Computed values

We ran GGA-PBEsol on Sn7C (space group Pmm2, #25) (+1.5% uniaxial strain along [001]) and found that its near-Fermi-level density of states (DOS, window half-width ≈ 0.2 eV) is 0.222 states/eV per atom, its strain energy is 0.844 meV/atom and its uniaxial stress (tension positive) is 0.639 GPa. We ran GGA-PBEsol on Y4Sc (space group I4/m, #87) (on the lattice of La4Sc) and found that its near-Fermi-level density of states (DOS, window half-width ≈ 0.2 eV) is 1.745 states/eV per atom, its unscreened plasma energy averaged over polarisation directions is 3.275 eV, its ab-plane unscreened plasma frequency is 3.073 eV, its intraband plasma frequency ωp (E ∥ c) is 3.645 eV, its directionally averaged resistivity–mean free path product is 13.02 10⁻¹⁶ Ω m² and its ρλ figure of merit for basal-plane transport is 14.61 10⁻¹⁶ Ω m².